First-principles data

Compound, Case, Method, Mean distance from N to 3 W neighbours (for the defect's N) [Å], Mean distance from P to 3 W neighbours (for the defect's P) [Å]
2H-WSe2, "substitutional nitrogen on the selenium site paired with substitutional phosphorus on the selenium site, 2H, lattice at experimental values, defect charge 0, symmetry C1", GGA-PBEsol, 1.994, 2.418